Calculated properties

compound; symmetry; case; method; remark; result
Ag₈Au₂In; #12; (001) face, 12.5 Å thin film; DFT (PBEsol); -; surface energy 1.26 J/m²
Y5GeTe4; -; (001) film, about 9 Å thick, with La for the outermost Y; DFT (r2SCAN); -; WF 2.83 eV
Rb2CdZnF6; Fm-3m; -; DFT (r2SCAN); -; cell parameter a 8.525 angstrom
CrCuO₂; #63; Cd_Cu defect, 1/8 substitution; DFT (PBEsol); doubtful; "total magnetization of the cell 0.035 Bohr magnetons; largest local spin magnetic moment μ_spin 2.353 Bohr magnetons"
Hf5Ru4In; P4/mmm; -; WC; -; electronic DOS in a window of about ±0.2 eV centered on the Fermi energy 0.415 states/eV per atom
LaN₂OTa; #11; (010) face, 5.8 Å thin film; TM; -; conduction band minimum below the vacuum level 2.03 eV
MoSi₁₀Ta₂W₂; #42; neutral Mo_Ta defect (site 1 of 2), 45-atom supercell; hybrid DFT (HSE06); -; electronic DOS in a window of about ±0.4 eV centered on the Fermi energy 0.184 states/eV per atom
As₂LaPd₂Sr; #164; (11-20) face, 6.5 Å thin film; DFT (r2SCAN); -; surface energy 1.20 J/m²